When CaMgGeO₄ olivine is calculated with HSE06 with spin-orbit coupling where it matters, at 300 K, the density of states effective mass for electrons mde with the HSE06 hybrid functional is 0.43 m_e.
We ran HSE06 with spin-orbit coupling where it matters, at 300 K on Sr₂ZnMoO₆ (strontium zinc molybdenum oxide) (I4/m, #87) and found that its density of states effective mass for electrons mde with the HSE06 hybrid functional is 3.20 m_e.
When Mg2SiO4 (Fd-3m) is calculated with HSE06 with spin-orbit coupling where it matters, at 300 K, the density of states effective mass for electrons mde with the HSE06 hybrid functional is 0.40 m_e.
We ran HSE06 with spin-orbit coupling where it matters, at 300 K on dolomite-type SrSn(BO₃)₂ and found that its density of states effective mass for electrons mde with the HSE06 hybrid functional is 0.67 m_e.
When Bi₃AlO₆ (bismuth aluminum oxide) (Cmc2₁, #36) is calculated with HSE06 with spin-orbit coupling where it matters, at 300 K, the density of states effective mass for electrons mde with the HSE06 hybrid functional is 1.65 m_e.
When CuCd₂GaTe₄ (copper cadmium gallium telluride) (I-4, #82) (carriers: electrons) is calculated with HSE06 with spin-orbit coupling where it matters, at 300 K, the density of states effective mass for electrons mde with the HSE06 hybrid functional is 0.09 m_e.
When BaPr₂PdO₅ (barium praseodymium palladium oxide) (P4/mbm, #127) is calculated with HSE06 with spin-orbit coupling where it matters, at 300 K (remark: without spin-orbit coupling), the density of states effective mass for electrons mde with the HSE06 hybrid functional is 7.27 m_e.
We ran HSE06 with spin-orbit coupling where it matters, at 300 K on orthorhombic perovskite ZnGeO₃ and found that its density of states effective mass for electrons mde with the HSE06 hybrid functional is 0.27 m_e.
We ran HSE06 with spin-orbit coupling where it matters, at 300 K on orthorhombic CaHfO₃ (Pnma, #62) and found that its density of states effective mass for electrons mde with the HSE06 hybrid functional is 0.87 m_e.
When Mg₂Ge₃O₈ (C2/m, #12) is calculated with HSE06 with spin-orbit coupling where it matters, at 300 K, the density of states effective mass for electrons mde with the HSE06 hybrid functional is 0.35 m_e.
We ran HSE06 with spin-orbit coupling where it matters, at 300 K on HfGe₂O₆ (P4₂/mnm, #136) and found that its density of states effective mass for electrons mde with the HSE06 hybrid functional is 0.37 m_e.
We ran HSE06 with spin-orbit coupling where it matters, at 300 K on Hg₂GeO₄ (Pnma, #62) and found that its density of states effective mass for electrons mde with the HSE06 hybrid functional is 0.22 m_e.
We ran HSE06 with spin-orbit coupling where it matters, at 300 K on PbTiO₄ (lead titanium oxide) (I4₁md, #109) (carriers: electrons) and found that its density of states effective mass for electrons mde with the HSE06 hybrid functional is 0.40 m_e.
We ran HSE06 with spin-orbit coupling where it matters, at 300 K on BiMg₂O₄ (bismuth magnesium oxide) (P222₁, #17) (carriers: electrons) and found that its density of states effective mass for electrons mde with the HSE06 hybrid functional is 0.97 m_e.
We ran HSE06 with spin-orbit coupling where it matters, at 300 K on YGaN₂ (yttrium gallium nitride) (Pna2₁, #33) and found that its density of states effective mass for electrons mde with the HSE06 hybrid functional is 0.35 m_e.
When GaAl₂N₃ (gallium aluminum nitride) (Cmc2₁, #36) is calculated with HSE06 with spin-orbit coupling where it matters, at 300 K, the density of states effective mass for electrons mde with the HSE06 hybrid functional is 0.29 m_e.